First-principles data

PET-OMat-S (machine-learned potential) run on rock-salt GaN in Fm-3m finished: relative energy vs. the wurtzite polymorph = 474.1 meV atom⁻¹
SCAN run on B1 ZnO (remark: doubtful: it includes the strain energy of another functional's geometry) finished: relative energy vs. the wurtzite polymorph = 111.3 meV atom⁻¹
DFT-r2SCAN run on hexagonal CdS in No. 194 finished: relative energy vs. the wurtzite polymorph = 132.6 meV atom⁻¹
DFT (LDA) run on hexagonal InN in No. 187 (remark: doubtful: it includes the strain energy of another functional's geometry) finished: relative energy vs. the wurtzite polymorph = 371.6 meV atom⁻¹
DFT-PBE run on 4H-ZnS in P63mc, started as P63mc (form 2) finished: relative energy vs. the wurtzite polymorph = -1.50 meV atom⁻¹
LDA (VWN) run on hexagonal AlN in No. 194, P63/mmc before relaxation (remark: doubtful: it includes the strain energy of another functional's geometry) finished: relative energy vs. the wurtzite polymorph = 687.3 meV atom⁻¹